Computed values

hydrogen-terminated silicon (100) in the 2×1 reconstruction (one H at each end of every dimer), one impact of a neutral 25 eV Ar atom, incident along the normal, on a line that passes 0.35 Å from H 1.4 Å above the top and 0.28 Å from Si at the top, slab at 0 K, at the moment of the greatest force on the projectile
functional: r2SCAN+rVV10 on r2SCAN geometries
remark: not checked against measurements; one trajectory, not a mean
potential energy (relative to the slab at rest and the projectile far away): 10.55 eV